{"compound": "silicon contacted by amorphous Mo0.33Si0.67 (sample 1) with As in place of Si at site 1 of plane 4 (4 neighboring Si atoms)", "method": "HSE06 + SOC", "bulk-to-site segregation energy [eV]": -0.5, "ΔΦ_Bn [eV]": -0.587}
{"compound": "sample 1 of the Si/amorphous Ti0.50Si0.50 junction with Si replaced by As at site 9 of the film (neighbour shell of 6 Ti and 3 Si)", "method": "r2SCAN (our DFT code, unrelaxed, k points: 4)", "bulk-to-site segregation energy [eV]": -0.5, "ΔΦ_Bn [eV]": -0.001}
{"compound": "silicon contacted by amorphous Ti0.33Si0.67 (sample 4) with In in place of Si at site 2 of plane 2 (4 neighboring Si atoms)", "method": "HSE06 + SOC", "bulk-to-site segregation energy [eV]": -0.86, "ΔΦ_Bn [eV]": 0.292}
{"compound": "S_Ge at the a-Ti0.50(Si,Ge)0.50/Si0.5Ge0.5 contact (plane 4, site 5, 1 Ge + 3 Si neighbours, wide sample 3)", "method": "HSE06 + SOC", "bulk-to-site segregation energy [eV]": -1.54, "ΔΦ_Bn [eV]": -0.424}
{"compound": "amorphous Ti0.50(Si,Ge)0.50 contact to Si0.5Ge0.5 with B replacing Ge in the film (wide sample 9, site 5, neighbouring atoms 2 Ti, 2 Ge and 2 Si)", "method": "r2SCAN (VASP, relaxed)", "bulk-to-site segregation energy [eV]": 0.08, "ΔΦ_Bn [eV]": 0.012, "dopant-induced volume change [Å³]": -11.9}
{"compound": "interstitial C in an amorphous Ti0.50Si0.50 contact film on Si (site 2, coordinated to 1 Ti, sample 4)", "method": "r2SCAN (VASP, relaxed)", "bulk-to-site segregation energy [eV]": -1.01, "ΔΦ_Bn [eV]": 0.189, "dopant-induced volume change [Å³]": 11.9}
{"compound": "silicon contacted by amorphous Ti0.50Si0.50 (sample 14) with Sn in place of Si at site 1 of plane 3 (4 neighboring Si atoms)", "method": "HSE06 + SOC", "remark": "the film changed", "bulk-to-site segregation energy [eV]": -0.25, "ΔΦ_Bn [eV]": -0.015}
{"compound": "Sn for Ge in the film (site 1, with 1 Ti and 4 Ge as neighbours) at a contact of amorphous Ti0.33(Si,Ge)0.67 on Si0.5Ge0.5, sample 2", "method": "HSE06 + SOC", "bulk-to-site segregation energy [eV]": -0.24, "ΔΦ_Bn [eV]": -0.09}
{"compound": "substitutional gallium impurity at the amorphous-Ti0.50Si0.50-on-Si contact (sample 7, atomic plane 2, Si site 2, first shell of 1 Ti and 4 Si)", "method": "r2SCAN (VASP, relaxed)", "bulk-to-site segregation energy [eV]": -0.79, "ΔΦ_Bn [eV]": 0.114, "dopant-induced volume change [Å³]": -1.24}
{"compound": "Sb for Ge in the film (site 1, with 1 Ti and 4 Ge as neighbours) at a contact of amorphous Ti0.33(Si,Ge)0.67 on Si0.5Ge0.5, sample 2", "method": "r2SCAN (VASP, unrelaxed, k points: 4, spin orbit: False)", "bulk-to-site segregation energy [eV]": -1.24, "ΔΦ_Bn [eV]": -0.188}
{"compound": "germanium contacted by amorphous Ti0.50Ge0.50 (sample 1) with As in place of Ge at site 2 of plane 2 (4 neighboring Ge atoms)", "method": "HSE06 + SOC", "bulk-to-site segregation energy [eV]": -0.68, "ΔΦ_Bn [eV]": -0.230}
{"compound": "silicon contacted by amorphous Ni0.50Si0.50 (sample 3) with Sb in place of Si at site 1 of plane 2 (4 neighboring Si atoms)", "method": "r2SCAN (our DFT code, on VASP's structure, k points: 4, spin orbit: False)", "bulk-to-site segregation energy [eV]": -0.75, "ΔΦ_Bn [eV]": -0.543}
{"compound": "substitutional selenium impurity at the amorphous-Ti0.50Si0.50-on-Si contact (sample 14, atomic plane 2, Si site 2, first shell of 2 Ti and 3 Si)", "method": "r2SCAN (VASP, relaxed, k points: 4)", "bulk-to-site segregation energy [eV]": -1.46, "ΔΦ_Bn [eV]": 0.142, "dopant-induced volume change [Å³]": -5.28}
{"compound": "wide sample 5 of the Si/amorphous Ti0.50Si0.50 junction with Si replaced by P at site 19 of the film (coordination shell of 7 Ti and 2 Si)", "method": "HSE06 (VASP, unrelaxed)", "bulk-to-site segregation energy [eV]": -0.83, "ΔΦ_Bn [eV]": -0.006}
{"compound": "As in a void of the film (site 3, with 3 Ti, 2 Ge and 2 Si as neighbours) at a contact of amorphous Ti0.50(Si,Ge)0.50 on Si0.5Ge0.5, sample 17", "method": "r2SCAN (VASP, relaxed, force limit: 0.01)", "bulk-to-site segregation energy [eV]": -0.72, "ΔΦ_Bn [eV]": 0.132, "dopant-induced volume change [Å³]": 16.5}
{"compound": "Ga-doped a-Ti0.33(Si,Ge)0.67/Si0.5Ge0.5 contact (sample 2, dopant on Ge site 3 in plane 1, next to 1 Ti, 2 Ge and 1 Si)", "method": "HSE06 + SOC", "bulk-to-site segregation energy [eV]": -0.4, "ΔΦ_Bn [eV]": 0.160}
{"compound": "silicon contacted by amorphous Co0.50Si0.50 (sample 2) with P in place of Si at site 1 of plane 2 (4 neighboring Si atoms)", "method": "HSE06 (VASP, unrelaxed, k points: 2)", "bulk-to-site segregation energy [eV]": -0.96, "ΔΦ_Bn [eV]": -0.510}
{"compound": "In_Ge in layer 1 of the a-Ti0.50(Si,Ge)0.50/Si0.5Ge0.5 interface (wide sample 4, site 4, neighbors: 3 Ti + 3 Si)", "method": "HSE06 (VASP, unrelaxed, spin orbit: False)", "bulk-to-site segregation energy [eV]": -0.9, "ΔΦ_Bn [eV]": 0.012}
{"compound": "Al dopant occupying Si site 4 in the film of an a-Ti0.62(Si,Ge)0.38-on-Si0.5Ge0.5 contact (coordination 6 Ti + 2 Ge + 2 Si, sample 4)", "method": "r2SCAN (VASP, relaxed, k points: 4)", "bulk-to-site segregation energy [eV]": -0.23, "ΔΦ_Bn [eV]": -0.02, "dopant-induced volume change [Å³]": 1.04}
{"compound": "phosphorus replacing silicon at site 1 (surrounded by 3 Ge and 1 Si) in atomic layer 1 of sample 15 of an amorphous Ti0.50(Si,Ge)0.50 contact on Si0.5Ge0.5", "method": "HSE06 + SOC", "bulk-to-site segregation energy [eV]": -0.85, "ΔΦ_Bn [eV]": -0.418}
{"compound": "silicon contacted by amorphous Co0.50Si0.50 (sample 1) with As in place of Si at site 1 of plane 4 (4 neighboring Si atoms)", "method": "HSE06 (VASP, unrelaxed, k points: 2)", "bulk-to-site segregation energy [eV]": -0.79, "ΔΦ_Bn [eV]": -0.690}
{"compound": "Sb for Si in the film (site 1, with 1 Ti and 3 Si as neighbours) at a contact of amorphous Ti0.50Si0.50 on Si, sample 10", "method": "r2SCAN (our DFT code, unrelaxed, k points: 2, spin orbit: False)", "bulk-to-site segregation energy [eV]": -0.7, "ΔΦ_Bn [eV]": -0.209}
{"compound": "silicon contacted by amorphous Ti0.50Si0.50 (sample 10) with B in place of Si at site 2 of plane 4 (4 neighboring Si atoms)", "method": "HSE06 + SOC", "bulk-to-site segregation energy [eV]": -0.6, "ΔΦ_Bn [eV]": 0.933}
{"compound": "C replacing Ge on the amorphous side of the Ti0.50(Si,Ge)0.50/Si0.5Ge0.5 contact (site 24 of wide sample 6, 7-fold Ti coordination)", "method": "r2SCAN (VASP, relaxed, k points: 3)", "bulk-to-site segregation energy [eV]": -0.55, "ΔΦ_Bn [eV]": -0.05, "dopant-induced volume change [Å³]": -15.9}
{"compound": "selenium replacing silicon at site 2 (surrounded by 3 Ge and 1 Si) in atomic layer 4 of sample 4 of an amorphous Ti0.33(Si,Ge)0.67 contact on Si0.5Ge0.5", "method": "HSE06 + SOC", "bulk-to-site segregation energy [eV]": -0.44, "ΔΦ_Bn [eV]": -0.574}